Yb$_{2}$Mn$_{12}$P$_{7}$ (No. 174) by DFT-r2SCAN => mean Bader charge on ytterbium atoms 1.42 e, mean Bader charge on manganese atoms 0.60 e, mean Bader charge on phosphorus atoms -1.44 e